First-principles data

[optB86b-vdW] magnetite (Fe3O4) (space group Fd-3m): cell length a = 8.322 Å [experiment: a = 8.396 Å (spinel, coexisting with wustite, quenched from 1000 C)]